Pt [Fm-3m], A step (close-packed, with a square microfacet) on the (111) surface, unreconstructed, one layer high, from the vicinal (112) surface with terraces 6.4 Å wide by RPBE on rescaled PBEsol geometries (remark: such dipoles came out smaller than the few measured ones) -> step-edge dipole p_step per unit cell along the step (positive if the work function drops) 0.025 D
Ni (nickel) [Fm3̄m, no. 225], open [112̄] step on the (111) surface, vicinal model: unreconstructed (465), single-height steps, terrace width = 12.2 Å by LDA on rescaled PBEsol geometries (remark: such dipoles came out smaller than the few measured ones) -> step-edge dipole p_step per unit cell along the step (positive if the work function drops) 0.322 D
TiN [Fm-3m], open step along [11-2] on the Ti-ended (111) surface, unreconstructed, one layer high, from the vicinal (243) surface with terraces 8.9 Å wide, lowest-energy edge termination in PBEsol at midway chemical potentials, whose least coordinated atom is Ti with 3 neighbours, with 1 more N atom per period than the crystal and its terraces would have by DFT (PBEsol) (remark: such dipoles came out smaller than the few measured ones) -> step-edge dipole p_step per unit cell along the step (positive if the work function drops) 0.882 D